First-principles data

| compound | space group | system | theory | remark | result |
|---|---|---|---|---|---|
| In$_{3}$Sc$_{5}$N$_{8}$ | R3m | Pb replacing In (site 1 of 3), sublattice concentration 1/9 | DFT-HSE06 | - | calculated E$_{gap}$ (HOMO-LUMO) 0.000 eV |
| Sr2Au2Al | Fdd2 | (100) surface, 5.4 Å film | DFT-HSE06 | - | work function φ 2.82 eV |
| PdSrSi | P2$_{1}$3 | (001) surface plane, 9.7 Å thin film | DFT-PBEsol | - | work function φ 3.35 eV |
| LN-type SnZnO$_{3}$ | - | Ru replacing Sn, sublattice concentration 1/8 | DFT-HSE06 | doubtful: it includes the strain energy of another functional's geometry | substitution energy 2.44 eV |